Computed values

According to RPBE//r2SCAN+rVV10, the etch step H2O2(g) → H2O (near the surface, with no covalent bond to it) + O (on a further Ge and its neighbour Si), with the surface's Ge-Si parted (the first reaction of H2O2 near the Si-Si back bond of (*GeH)(*Si)2SiH) on Si0.5Ge0.5(100)-(2×1):H (one H per dimer atom) (near the site: one Si that starts bonded to Si at 2.35, Ge at 2.38, Ge at 2.40 and Ge at 2.41 Å, 1.22 nm² cell) (remark: not checked against measurements; one random arrangement of the alloy) has a reactant adsorption energy (negative if bound) of 0.11 eV and a relative energy of the product (separated reactants = 0) of -1.90 eV.